Crystal; System; Functional; Remark; Result
gaseous Ru(CO)(PF3); name: carbonyl(trifluorophosphine)ruthenium; binary-encounter-Bethe (BEB) theory on G0W0 levels//ωB97X-D3(BJ); "not checked against measurements; a ground state's spin is unsure"; "electron-impact TICS at 8 eV 0.121 Å²; electron-impact TICS at 10 eV 0.807 Å²; electron-impact TICS at 12 eV 1.80 Å²; electron-impact TICS at 15 eV 3.17 Å²; electron-impact TICS at 20 eV 5.96 Å²; electron-impact TICS at 30 eV 10.5 Å²"
gaseous Hf(NCO); name: (isocyanato)hafnium; binary-encounter-Bethe (BEB) theory on Hartree-Fock orbitals with an ωB97M-V threshold; "not checked against measurements; its ionization threshold is unsure"; "electron-impact TICS at 8 eV 0.513 Å²; electron-impact TICS at 10 eV 1.74 Å²; electron-impact TICS at 12 eV 2.74 Å²; electron-impact TICS at 15 eV 4.19 Å²"
gaseous WO(NMe2); name: (dimethylamido)oxotungsten; binary-encounter-Bethe (BEB) theory on Hartree-Fock orbitals with an ωB97M-V threshold; not checked against measurements; "electron-impact TICS at 8 eV 0.0209 Å²; electron-impact TICS at 10 eV 0.327 Å²; electron-impact TICS at 12 eV 0.895 Å²; electron-impact TICS at 15 eV 2.11 Å²"
gaseous MoCp(NO); name: (cyclopentadienyl)(nitrosyl)molybdenum; binary-encounter-Bethe (BEB) theory on G0W0 levels//ωB97X-D3(BJ); "not checked against measurements; a ground state's spin is unsure; spin-contaminated"; "electron-impact TICS at 8 eV 0.284 Å²; electron-impact TICS at 10 eV 1.48 Å²; electron-impact TICS at 12 eV 3.05 Å²; electron-impact TICS at 15 eV 5.47 Å²; electron-impact TICS at 20 eV 9.95 Å²; electron-impact TICS at 30 eV 16.2 Å²"
gaseous SiMe2I; name: iododimethylsilicon; binary-encounter-Bethe (BEB) theory on G0W0 levels//ωB97X-D3(BJ); not checked against measurements; "electron-impact TICS at 8 eV 0.0102 Å²; electron-impact TICS at 10 eV 0.436 Å²; electron-impact TICS at 12 eV 1.68 Å²; electron-impact TICS at 15 eV 3.91 Å²; electron-impact TICS at 20 eV 7.83 Å²; electron-impact TICS at 30 eV 12.6 Å²"
gaseous ZnMe(NC4H8); name: methyl(pyrrolidino)zinc; binary-encounter-Bethe (BEB) theory on G0W0 levels//ωB97X-D3(BJ); not checked against measurements; "electron-impact TICS at 8 eV 0.0538 Å²; electron-impact TICS at 10 eV 0.436 Å²; electron-impact TICS at 12 eV 1.10 Å²; electron-impact TICS at 15 eV 3.25 Å²; electron-impact TICS at 20 eV 7.33 Å²; electron-impact TICS at 30 eV 13.3 Å²"
gaseous Co(CO)(NO)(CNMe); name: carbonyl(methyl isocyanide)(nitrosyl)cobalt; binary-encounter-Bethe (BEB) theory on G0W0 levels//ωB97X-D3(BJ); "not checked against measurements; spin-contaminated"; "electron-impact TICS at 8 eV 0.125 Å²; electron-impact TICS at 10 eV 0.779 Å²; electron-impact TICS at 12 eV 1.48 Å²; electron-impact TICS at 15 eV 2.64 Å²; electron-impact TICS at 20 eV 5.69 Å²; electron-impact TICS at 30 eV 10.8 Å²"
gaseous MoCp(CO)2; name: dicarbonyl(cyclopentadienyl)molybdenum; binary-encounter-Bethe (BEB) theory on G0W0 levels//ωB97X-D3(BJ); not checked against measurements; "electron-impact TICS at 8 eV 0.346 Å²; electron-impact TICS at 10 eV 1.48 Å²; electron-impact TICS at 12 eV 2.98 Å²; electron-impact TICS at 15 eV 5.35 Å²; electron-impact TICS at 20 eV 10.4 Å²; electron-impact TICS at 30 eV 17.6 Å²"
gaseous SnMe2(NMe2); name: (dimethylamido)dimethyltin; binary-encounter-Bethe (BEB) theory on G0W0 levels//ωB97X-D3(BJ); not checked against measurements; "electron-impact TICS at 8 eV 0.165 Å²; electron-impact TICS at 10 eV 0.814 Å²; electron-impact TICS at 12 eV 1.87 Å²; electron-impact TICS at 15 eV 3.97 Å²; electron-impact TICS at 20 eV 8.65 Å²; electron-impact TICS at 30 eV 14.9 Å²"
gaseous Zr(NMe2)(OH); name: (dimethylamido)(hydroxo)zirconium; binary-encounter-Bethe (BEB) theory on G0W0 levels//ωB97X-D3(BJ); "not checked against measurements; a ground state's spin is unsure; spin-contaminated"; "electron-impact TICS at 8 eV 1.24 Å²; electron-impact TICS at 10 eV 2.44 Å²; electron-impact TICS at 12 eV 3.59 Å²; electron-impact TICS at 15 eV 5.56 Å²; electron-impact TICS at 20 eV 8.96 Å²; electron-impact TICS at 30 eV 13.4 Å²"
gaseous Cu(acac)(NMe3); name: (acetylacetonato)(trimethylamine)copper; binary-encounter-Bethe (BEB) theory on Hartree-Fock orbitals with an ωB97M-V threshold; "not checked against measurements; its ionization threshold is unsure"; "electron-impact TICS at 8 eV 0.112 Å²; electron-impact TICS at 10 eV 0.654 Å²; electron-impact TICS at 12 eV 1.29 Å²; electron-impact TICS at 15 eV 2.86 Å²; electron-impact TICS at 20 eV 7.83 Å²; electron-impact TICS at 30 eV 16.2 Å²"
gaseous SnMe2(OH); name: hydroxodimethyltin; binary-encounter-Bethe (BEB) theory on G0W0 levels//ωB97X-D3(BJ); not checked against measurements; "electron-impact TICS at 8 eV 0.0217 Å²; electron-impact TICS at 10 eV 0.315 Å²; electron-impact TICS at 12 eV 0.910 Å²; electron-impact TICS at 15 eV 2.27 Å²; electron-impact TICS at 20 eV 5.29 Å²; electron-impact TICS at 30 eV 9.31 Å²"